Computed values

Hf2N2ClBr (R3m, rhombohedral), nanosheet, 1 ML / PET-OMat-S+D3(BJ) (machine-learned potential) / enthalpy of formation -2.0 eV/atom